Relaxed structures from a DFT study of Os on In's site in InP (F-43m)

They can include metastable forms and reference structures, such as a clean host or a free molecule. Learned potentials proposed many of the starting structures, and made any amorphous part.

A periodic cell (In127OsP128, net moment 1 μB), relaxed in DD-r2SCAN (10.3% exact exchange):
256
Lattice="-11.784 11.784 11.784 11.784 -11.784 11.784 11.784 11.784 -11.784" pbc="T T T"
P 10.392 13.067 -10.393
In 11.772 8.914 -8.891
In 8.821 11.782 -8.822
P 7.362 7.366 -7.362
P 13.242 7.413 -7.406
P 10.299 10.317 -7.354
P 7.353 13.261 -7.353
In 5.89 5.89 -5.891
In 11.785 5.92 -5.917
In 8.833 8.836 -5.885
In 5.883 11.781 -5.883
In 11.779 11.783 -5.885
In 8.836 14.727 -5.888
P 7.366 4.419 -4.419
P 13.254 4.435 -4.436
P 4.413 7.355 -4.413
P 10.312 7.367 -4.417
P 7.358 10.308 -4.412
P 4.412 13.26 -4.413
P 10.308 13.257 -4.412
In 11.786 2.955 -2.957
In 14.73 5.894 -2.95
In 2.941 5.878 -2.941
In 8.838 5.891 -2.945
In 5.886 8.831 -2.941
In 11.784 8.84 -2.943
In 2.941 11.782 -2.942
In 8.833 11.784 -2.941
In 5.888 14.734 -2.942
In 2.943 17.688 -2.943
P 7.371 1.473 -1.475
P 19.144 1.467 -1.469
P 4.39 4.381 -1.469
P 10.313 4.419 -1.474
P 16.202 4.416 -1.475
P 7.351 7.349 -1.469
P 1.469 7.356 -1.47
P 13.259 7.364 -1.472
P 4.414 10.307 -1.47
P 10.306 10.308 -1.469
P 1.47 13.259 -1.471
P 7.359 13.259 -1.47
P 4.413 16.211 -1.471
P 1.471 19.166 -1.472
In 11.783 0.001 0
In 17.669 -0.001 0.005
Os 0 0.083 0
In 2.908 2.881 -0.01
In 8.841 2.945 0.002
In 14.726 2.945 -0.001
In 20.659 2.881 0.01
In -0.001 5.874 0
In 5.872 5.868 0.001
In 11.783 5.892 0
In 17.695 5.868 0
In 2.943 8.831 0.003
In 8.828 8.83 0
In -0.001 11.781 0
In 5.887 11.783 0.002
In 2.942 14.734 0.002
In 8.826 14.739 0.002
In -0.001 17.692 0
P 1.291 -1.29 1.292
P 7.368 -1.471 1.474
P 13.253 -1.476 1.478
P 19.137 -1.467 1.484
P 4.423 1.467 1.469
P 10.314 1.476 1.479
P 16.196 1.473 1.475
P 1.465 4.386 1.465
P 7.365 4.416 1.476
P 13.254 4.419 1.474
P 19.177 4.381 1.469
P 16.216 7.349 1.469
P -1.47 7.356 1.47
P 4.413 7.354 1.476
P 10.308 7.364 1.472
P 1.476 10.31 1.477
P 7.359 10.307 1.473
P -1.471 13.259 1.471
P 4.416 13.258 1.475
P 10.304 13.26 1.47
P 1.47 16.212 1.471
P -1.472 19.166 1.472
In 5.881 -2.939 2.939
In 2.889 0.009 2.89
In 8.84 -0.001 2.95
In -0.01 2.881 2.908
In 5.89 2.943 2.946
In 17.672 2.944 2.948
In -2.942 5.878 2.942
In 2.938 5.869 2.939
In 14.729 5.891 2.946
In 0.002 8.831 2.943
In 5.889 8.832 2.949
In 11.783 8.84 2.943
In -2.942 11.783 2.942
In 8.834 11.783 2.943
In 0.002 14.734 2.943
In 5.886 14.736 2.946
In -2.944 17.688 2.943
In 2.938 17.696 2.939
In 11.784 -2.954 2.955
In 17.669 -2.948 2.951
In 14.725 0 2.95
In 11.781 2.955 2.957
In 8.837 5.894 2.951
In 2.953 11.782 2.954
P 7.356 -4.413 4.414
P 4.378 -1.461 4.378
P 10.311 -1.477 4.425
P 16.195 -1.476 4.425
P 1.469 1.467 4.423
P 7.365 1.474 4.421
P 13.253 1.475 4.425
P -1.47 4.381 4.391
P 4.42 4.416 4.421
P 10.313 4.435 4.436
P 16.201 4.419 4.419
P -4.414 7.355 4.414
P 1.475 7.354 4.414
P 7.369 7.371 4.428
P 13.255 7.367 4.417
P -1.47 10.307 4.415
P 4.433 10.311 4.433
P 10.31 10.312 4.415
P -4.413 13.26 4.413
P 1.474 13.258 4.417
P 7.363 13.258 4.418
P -1.471 16.211 4.414
P 4.411 16.216 4.412
In 5.889 -5.89 5.89
In 8.835 -2.952 5.894
In 14.725 -2.953 5.898
In 2.938 -2.939 5.881
In 5.869 -0.001 5.869
In 11.782 -0.001 5.897
In 2.946 2.943 5.891
In 8.837 2.952 5.897
In 14.726 2.95 5.896
In -5.891 5.89 5.891
In 0 5.868 5.873
In 5.893 5.894 5.894
In 11.782 5.92 5.917
In -2.942 8.831 5.886
In 2.948 8.832 5.89
In 8.845 8.845 5.903
In -5.884 11.781 5.884
In 0.001 11.783 5.887
In 5.914 11.783 5.915
In -2.943 14.734 5.888
In 2.946 14.736 5.887
In 8.837 14.727 5.893
P 4.414 -4.413 7.356
P 10.308 -4.43 7.37
P 1.473 -1.472 7.369
P 7.35 -1.473 7.351
P 13.253 -1.477 7.37
P 4.42 1.474 7.366
P 10.309 1.474 7.367
P -4.42 4.419 7.367
P 1.475 4.416 7.366
P 7.372 4.432 7.373
P 13.254 4.427 7.37
P -1.47 7.349 7.352
P -7.363 7.366 7.362
P 4.427 7.371 7.37
P 10.325 7.413 7.406
P -4.412 10.308 7.359
P 1.472 10.307 7.36
P 7.405 10.323 7.406
P -7.354 13.261 7.354
P -1.47 13.259 7.36
P 4.418 13.258 7.363
P 10.314 13.251 7.361
P 7.363 16.2 7.363
In 8.845 -5.915 8.846
In 5.894 -2.952 8.836
In 11.781 -2.953 8.841
In 2.949 -0.001 8.841
In 8.83 -0.002 8.83
In 0.001 2.945 8.842
In 5.897 2.952 8.838
In 11.781 2.95 8.841
In -2.946 5.891 8.839
In 2.95 5.894 8.838
In 8.845 5.912 8.846
In -5.886 8.836 8.834
In -0.001 8.83 8.829
In 5.902 8.845 8.845
In -8.822 11.782 8.822
In -2.942 11.784 8.834
In 2.943 11.783 8.835
In -5.889 14.728 8.836
In 5.892 14.727 8.838
In 11.795 8.914 8.891
In 8.893 11.793 8.894
P 10.318 -7.398 10.319
P 7.37 -4.43 10.308
P 4.424 -1.477 10.311
P 10.307 -1.474 10.307
P 1.479 1.476 10.315
P 7.367 1.474 10.31
P -1.475 4.419 10.313
P 4.435 4.435 10.313
P 10.312 4.428 10.313
P -4.417 7.367 10.312
P 1.472 7.364 10.309
P 7.405 7.413 10.326
P -7.355 10.317 10.3
P -1.47 10.308 10.306
P 4.415 10.312 10.31
P 1.469 13.26 10.305
P -10.393 13.067 10.393
P 10.492 10.494 10.493
In 2.955 -2.954 11.785
In 8.84 -2.953 11.782
In -0.001 0.001 11.784
In 5.896 -0.001 11.783
In 2.957 2.955 11.782
In 8.841 2.95 11.782
In -5.917 5.92 11.786
In -0.001 5.892 11.784
In 5.916 5.92 11.782
In -2.943 8.84 11.785
In 2.942 8.84 11.783
In -8.891 8.914 11.773
In 8.89 8.914 11.795
In -5.886 11.783 11.779
P -7.407 7.413 13.242
P 1.477 -1.476 13.253
P 7.369 -1.477 13.254
P 4.424 1.475 13.254
P -4.436 4.435 13.255
P 1.474 4.419 13.255
P 7.37 4.427 13.255
P -1.473 7.364 13.259
P 4.416 7.367 13.256
In 5.897 -2.953 14.725
In 2.95 0 14.725
In -0.002 2.945 14.726
In 5.895 2.95 14.726
In -2.951 5.894 14.731
In 2.945 5.891 14.729
P 4.425 -1.476 16.196
P 1.475 1.473 16.196
P -1.476 4.416 16.202
P 4.419 4.419 16.201
P 1.469 7.349 16.216
In 2.95 -2.948 17.67
In 0.004 -0.001 17.67
In 2.947 2.944 17.673
In -0.001 5.868 17.695
P 1.484 -1.467 19.138
P 1.469 4.381 19.178
In 0.009 2.881 20.66

A periodic cell (In127OsP128, charge +1), relaxed in r2SCAN:
256
Lattice="-11.8135 11.8135 11.8135 11.8135 -11.8135 11.8135 11.8135 11.8135 -11.8135" pbc="T T T"
In 11.789 8.893 -8.893
In 8.893 11.79 -8.893
P 7.381 7.381 -7.381
P 13.283 7.418 -7.418
P 10.339 10.34 -7.378
P 7.418 13.284 -7.418
In 5.902 5.902 -5.902
In 11.81 5.926 -5.925
In 8.854 8.855 -5.902
In 5.925 11.81 -5.925
P 7.375 4.425 -4.425
P 13.288 4.445 -4.444
P 4.425 7.376 -4.425
P 10.336 7.384 -4.429
P 7.383 10.336 -4.429
P 4.444 13.289 -4.444
In 11.813 2.962 -2.962
In 17.715 2.959 -2.958
In 8.856 5.903 -2.952
In 14.766 5.91 -2.957
In 5.903 8.857 -2.952
In 2.961 11.814 -2.962
In 5.91 14.766 -2.957
In 2.958 17.716 -2.958
In 5.901 2.947 -2.947
In 2.946 5.902 -2.947
In 11.812 8.859 -2.948
In 8.859 11.812 -2.948
P 7.388 1.477 -1.477
P 13.286 1.481 -1.481
P 19.192 1.474 -1.474
P 4.394 4.395 -1.47
P 10.337 4.431 -1.478
P 16.243 4.43 -1.477
P 1.476 7.389 -1.477
P 7.368 7.369 -1.475
P 13.291 7.382 -1.475
P 4.431 10.338 -1.478
P 10.332 10.333 -1.473
P 1.48 13.287 -1.481
P 7.382 13.292 -1.475
P 4.429 16.243 -1.477
P 1.473 19.192 -1.474
P 1.316 1.317 -1.317
Os -0.001 0 0
In 5.918 0 0
In 11.813 0 0
In 17.707 0 0
In 2.92 2.92 0.024
In 8.864 2.954 0.001
In 14.762 2.954 -0.001
In -0.001 5.919 0
In 5.887 5.888 0.003
In 11.813 5.907 0
In 2.954 8.865 0.001
In 8.851 8.851 0
In -0.001 11.814 0
In 5.906 11.813 0
In 2.954 14.762 -0.001
In -0.001 17.708 0
P 1.316 -1.317 1.317
P -1.317 1.317 1.317
P 7.388 -1.477 1.477
P 13.286 -1.481 1.481
P 19.192 -1.474 1.474
P 4.434 1.474 1.474
P 10.34 1.481 1.481
P 16.238 1.477 1.477
P 1.473 4.435 1.474
P 7.383 4.43 1.477
P 13.289 4.431 1.479
P -1.477 7.389 1.477
P 4.429 7.384 1.477
P 10.335 7.382 1.476
P 1.48 10.34 1.481
P 7.381 10.335 1.476
P -1.481 13.287 1.481
P 4.431 13.289 1.479
P 1.476 16.238 1.477
P -1.474 19.192 1.474
In 5.901 -2.947 2.947
In 2.92 0.024 2.92
In 0.023 2.92 2.92
In 17.725 2.947 2.947
In -2.947 5.902 2.947
In 11.814 8.859 2.949
In 8.859 11.814 2.949
In 2.946 17.725 2.947
In 11.813 -2.962 2.962
In 17.715 -2.959 2.959
In 8.864 0.001 2.954
In 14.762 -0.001 2.954
In 5.91 2.958 2.958
In 11.812 2.962 2.962
In 2.958 5.911 2.959
In 8.86 5.91 2.957
In 14.77 5.903 2.953
In 0 8.865 2.954
In 5.909 8.861 2.957
In -2.963 11.814 2.962
In 2.961 11.813 2.962
In -0.002 14.762 2.954
In 5.903 14.77 2.953
In -2.959 17.716 2.959
P 7.375 -4.425 4.425
P 13.288 -4.444 4.445
P 4.394 -1.47 4.395
P 10.337 -1.478 4.431
P 16.243 -1.477 4.43
P 1.473 1.474 4.435
P 7.383 1.477 4.43
P 13.289 1.478 4.431
P -1.471 4.395 4.395
P 4.432 4.432 4.432
P 10.338 4.444 4.445
P 16.251 4.425 4.425
P -4.426 7.376 4.425
P 1.477 7.384 4.43
P 7.388 7.388 4.438
P 13.29 7.384 4.43
P -1.479 10.338 4.432
P 4.444 10.338 4.445
P 10.336 10.337 4.425
P -4.445 13.289 4.445
P 1.478 13.289 4.432
P 7.383 13.291 4.43
P -1.478 16.243 4.43
P 4.425 16.251 4.425
In 5.902 -5.902 5.902
In 11.81 -5.925 5.926
In 8.856 -2.952 5.903
In 14.765 -2.957 5.91
In 2.946 -2.947 5.902
In -0.001 0 5.919
In 5.887 0.003 5.888
In 11.813 0 5.907
In -2.947 2.947 5.902
In 2.958 2.958 5.911
In 8.86 2.957 5.91
In 14.77 2.953 5.903
In -5.903 5.902 5.903
In 0.003 5.888 5.888
In 5.91 5.911 5.911
In 11.816 5.925 5.926
In -2.953 8.857 5.904
In 2.956 8.861 5.91
In 8.866 8.867 5.912
In -5.926 11.81 5.926
In -0.001 11.814 5.907
In 5.925 11.817 5.926
In -2.957 14.766 5.91
In 2.952 14.77 5.904
P 7.381 -7.381 7.381
P 13.283 -7.418 7.419
P 4.425 -4.425 7.376
P 10.336 -4.429 7.384
P 1.476 -1.477 7.389
P 7.368 -1.475 7.369
P 13.291 -1.475 7.382
P -1.477 1.477 7.389
P 4.429 1.477 7.384
P 10.334 1.476 7.382
P -4.426 4.425 7.376
P 1.477 4.43 7.384
P 7.388 4.438 7.388
P 13.29 4.43 7.384
P -7.382 7.381 7.381
P -1.476 7.369 7.369
P 4.437 7.388 7.388
P 10.343 7.418 7.419
P -4.43 10.336 7.384
P 1.475 10.335 7.382
P 7.418 10.343 7.419
P -7.419 13.284 7.419
P -1.476 13.292 7.382
P 4.429 13.291 7.384
In 11.789 -8.893 8.893
In 8.854 -5.902 8.855
In 5.903 -2.952 8.857
In 11.812 -2.948 8.859
In 2.954 0.001 8.865
In 8.851 0 8.851
In 11.814 2.949 8.859
In 0 2.954 8.865
In 5.909 2.957 8.861
In -2.953 5.903 8.857
In 2.956 5.91 8.861
In 8.866 5.911 8.867
In -5.903 8.855 8.855
In -0.001 8.851 8.852
In 5.911 8.867 8.867
In 11.836 8.893 8.893
In -8.894 11.79 8.893
In -2.949 11.813 8.859
In 2.948 11.814 8.859
In 8.893 11.837 8.893
P 10.339 -7.379 10.34
P 7.383 -4.429 10.336
P 4.431 -1.478 10.338
P 10.332 -1.473 10.333
P 1.48 1.481 10.341
P 7.381 1.476 10.335
P -1.479 4.431 10.338
P 4.444 4.444 10.338
P 10.336 4.425 10.337
P -4.43 7.384 10.336
P 1.475 7.382 10.335
P 7.418 7.418 10.343
P -7.379 10.34 10.34
P -1.474 10.333 10.333
P 4.424 10.337 10.337
P 10.496 10.497 10.497
In 8.893 -8.893 11.79
In 5.925 -5.925 11.81
In 2.962 -2.962 11.814
In 8.859 -2.948 11.813
In -0.001 0 11.814
In 5.906 0 11.814
In 8.859 2.949 11.815
In -2.962 2.962 11.814
In 2.961 2.962 11.813
In -5.926 5.925 11.81
In -0.001 5.907 11.814
In 5.925 5.926 11.817
In -8.894 8.893 11.79
In -2.949 8.859 11.813
In 2.948 8.859 11.815
In 8.893 8.893 11.837
P 7.418 -7.418 13.284
P 4.444 -4.444 13.289
P 1.48 -1.481 13.287
P 7.382 -1.475 13.292
P -1.481 1.481 13.287
P 4.431 1.478 13.289
P -4.445 4.444 13.289
P 1.478 4.431 13.289
P 7.383 4.43 13.291
P -7.419 7.418 13.284
P -1.476 7.382 13.292
P 4.429 7.384 13.291
In 5.91 -2.957 14.766
In 2.954 -0.001 14.762
In -0.002 2.954 14.762
In 5.903 2.953 14.771
In -2.957 5.91 14.766
In 2.952 5.903 14.771
P 4.429 -1.477 16.243
P 1.476 1.477 16.239
P -1.478 4.43 16.243
P 4.425 4.425 16.251
In 2.958 -2.959 17.716
In -0.001 0 17.708
In 2.946 2.947 17.725
In -2.959 2.959 17.716
P 1.473 -1.474 19.192
P -1.474 1.474 19.192

A periodic cell (In127OsP128, net moment 1 μB), relaxed in r2SCAN:
256
Lattice="-11.8135 11.8135 11.8135 11.8135 -11.8135 11.8135 11.8135 11.8135 -11.8135" pbc="T T T"
P 10.427 13.098 -10.427
In 11.803 8.936 -8.912
In 8.847 11.816 -8.848
P 7.381 7.385 -7.381
P 13.276 7.43 -7.424
P 10.325 10.344 -7.374
P 7.372 13.295 -7.372
In 5.905 5.905 -5.906
In 11.815 5.934 -5.931
In 8.856 8.859 -5.901
In 5.898 11.811 -5.899
In 11.808 11.812 -5.901
In 8.857 14.765 -5.903
P 7.385 4.431 -4.43
P 13.287 4.446 -4.446
P 4.424 7.374 -4.425
P 10.338 7.386 -4.428
P 7.377 10.334 -4.423
P 4.423 13.293 -4.424
P 10.334 13.291 -4.423
In 11.815 2.962 -2.964
In 8.861 5.906 -2.953
In 14.767 5.909 -2.958
In 11.814 8.862 -2.95
In 2.949 5.893 -2.949
In 5.901 8.853 -2.949
In 2.949 11.812 -2.949
In 8.855 11.813 -2.949
In 5.902 14.771 -2.95
In 2.95 17.732 -2.95
P 7.39 1.477 -1.479
P 19.192 1.471 -1.473
P 4.401 4.392 -1.473
P 10.338 4.43 -1.478
P 16.242 4.427 -1.479
P 1.473 7.374 -1.474
P 7.37 7.367 -1.473
P 13.292 7.382 -1.476
P 4.425 10.333 -1.473
P 10.332 10.334 -1.473
P 1.474 13.292 -1.474
P 7.378 13.292 -1.473
P 4.424 16.251 -1.474
P 1.475 19.214 -1.475
In 11.813 0 0
In 17.714 -0.002 0.005
Os 0 0.079 0
In 2.914 2.889 -0.009
In 20.712 2.889 0.01
In 8.863 2.952 0.001
In 14.763 2.952 -0.001
In -0.001 5.889 0
In 5.887 5.882 0.001
In 11.813 5.907 0
In 17.739 5.882 -0.001
In 2.95 8.853 0.002
In 8.85 8.852 0
In -0.001 11.811 0
In 5.902 11.812 0.001
In 2.95 14.771 0.002
In 8.849 14.776 0.002
In 0 17.737 0
P 1.291 -1.29 1.292
P 7.386 -1.475 1.477
P 13.286 -1.48 1.482
P 19.187 -1.47 1.488
P 4.433 1.471 1.473
P 10.34 1.479 1.483
P 16.236 1.477 1.479
P 1.469 4.399 1.469
P 7.384 4.427 1.479
P 13.287 4.43 1.478
P 19.225 4.392 1.473
P -1.474 7.374 1.474
P 4.424 7.372 1.479
P 10.334 7.382 1.476
P 16.256 7.367 1.473
P 1.48 10.335 1.481
P 7.378 10.333 1.477
P -1.475 13.292 1.475
P 4.427 13.291 1.478
P 10.33 13.293 1.474
P 1.474 16.252 1.475
P -1.476 19.214 1.476
In 5.896 -2.947 2.946
In 2.897 0.009 2.897
In -0.01 2.889 2.915
In -2.95 5.893 2.949
In 2.946 5.885 2.946
In -2.95 11.812 2.949
In 2.946 17.739 2.947
In 11.813 -2.962 2.963
In 17.714 -2.954 2.958
In 8.862 -0.001 2.957
In 14.762 0 2.958
In 5.905 2.951 2.954
In 11.811 2.962 2.964
In 17.716 2.951 2.956
In 8.859 5.909 2.958
In 14.765 5.906 2.953
In 0.002 8.853 2.951
In 5.904 8.854 2.956
In 11.812 8.862 2.951
In 2.961 11.811 2.961
In 8.857 11.812 2.951
In 0.002 14.771 2.95
In 5.901 14.772 2.954
In -2.951 17.732 2.95
P 7.374 -4.425 4.426
P 4.389 -1.466 4.39
P 10.336 -1.481 4.435
P 16.236 -1.479 4.436
P 1.472 1.471 4.434
P 7.384 1.478 4.432
P 13.286 1.478 4.435
P -1.474 4.392 4.402
P 4.432 4.427 4.432
P 10.339 4.446 4.446
P 16.241 4.431 4.431
P -4.425 7.374 4.425
P 1.479 7.372 4.425
P 7.388 7.389 4.439
P 13.288 7.386 4.429
P -1.474 10.333 4.426
P 4.444 10.337 4.445
P 10.336 10.338 4.427
P -4.424 13.293 4.424
P 1.477 13.291 4.428
P 7.381 13.291 4.43
P -1.475 16.251 4.425
P 4.422 16.256 4.423
In 5.904 -5.905 5.905
In 8.857 -2.959 5.909
In 14.762 -2.96 5.912
In 2.945 -2.947 5.896
In 5.883 0 5.884
In 11.812 -0.001 5.912
In 2.953 2.951 5.906
In 8.859 2.959 5.912
In 14.763 2.958 5.911
In -5.907 5.905 5.906
In 0 5.882 5.888
In 5.908 5.909 5.909
In 11.811 5.934 5.931
In -2.949 8.853 5.901
In 2.955 8.854 5.905
In 8.867 8.866 5.917
In -5.899 11.811 5.899
In 0.001 11.812 5.902
In 5.929 11.813 5.93
In -2.95 14.771 5.903
In 2.953 14.772 5.902
In 8.859 14.764 5.908
P 4.425 -4.425 7.375
P 10.334 -4.441 7.389
P 1.477 -1.475 7.387
P 7.369 -1.476 7.369
P 13.287 -1.481 7.388
P 4.431 1.478 7.384
P 10.335 1.478 7.386
P -4.431 4.431 7.386
P 1.479 4.427 7.384
P 7.39 4.442 7.391
P 13.287 4.438 7.389
P -7.382 7.385 7.381
P -1.474 7.367 7.37
P 4.438 7.389 7.388
P 10.35 7.43 7.424
P -4.424 10.334 7.377
P 1.476 10.333 7.378
P 7.424 10.348 7.424
P -7.373 13.295 7.373
P -1.474 13.292 7.378
P 4.429 13.291 7.382
P 10.34 13.284 7.38
P 7.381 16.241 7.382
In -8.848 11.816 8.848
In 8.867 -5.929 8.867
In 5.908 -2.959 8.858
In 11.811 -2.96 8.863
In 2.956 -0.001 8.863
In 8.852 -0.002 8.853
In 0 2.953 8.864
In 5.911 2.959 8.86
In 11.811 2.958 8.864
In -2.954 5.906 8.861
In 2.957 5.909 8.86
In 8.867 5.926 8.867
In -5.902 8.859 8.856
In -0.001 8.852 8.851
In 5.917 8.866 8.868
In 11.823 8.936 8.913
In -2.949 11.813 8.856
In 2.95 11.812 8.857
In 8.916 11.822 8.917
In -5.903 14.765 8.858
In 5.907 14.764 8.86
P 10.344 -7.415 10.345
P 7.388 -4.441 10.334
P 4.435 -1.481 10.337
P 10.333 -1.478 10.333
P 1.482 1.48 10.34
P 7.385 1.478 10.336
P -1.478 4.43 10.339
P 4.446 4.446 10.339
P 10.338 4.439 10.339
P -4.429 7.386 10.338
P 1.475 7.382 10.335
P -7.375 10.344 10.326
P -1.474 10.333 10.332
P 4.426 10.338 10.336
P 1.473 13.293 10.331
P 7.423 7.43 10.351
P -10.428 13.098 10.428
P 10.521 10.524 10.522
In 2.962 -2.962 11.814
In 8.862 -2.96 11.811
In -0.001 0 11.814
In 5.911 -0.001 11.812
In 2.964 2.962 11.812
In 8.863 2.958 11.811
In -5.932 5.934 11.815
In -0.001 5.907 11.814
In 5.931 5.934 11.812
In -8.913 8.936 11.804
In -2.951 8.862 11.815
In 2.95 8.862 11.813
In 8.912 8.936 11.823
In -5.902 11.812 11.809
P 1.481 -1.48 13.287
P 7.387 -1.48 13.287
P 4.435 1.478 13.287
P -4.447 4.446 13.288
P 1.477 4.43 13.288
P 7.388 4.438 13.288
P -7.424 7.43 13.276
P -1.477 7.382 13.292
P 4.428 7.386 13.289
In 5.912 -2.96 14.762
In 2.957 0 14.762
In -0.002 2.953 14.763
In 5.91 2.958 14.763
In -2.958 5.909 14.768
In 2.953 5.906 14.766
P 4.436 -1.479 16.237
P 1.478 1.477 16.237
P -1.48 4.427 16.243
P 4.43 4.431 16.242
P 1.472 7.367 16.257
In 2.957 -2.954 17.715
In 0.005 -0.001 17.715
In 2.955 2.951 17.717
In -0.001 5.882 17.74
P 1.487 -1.47 19.188
P 1.473 4.392 19.226
In 0.009 2.889 20.712
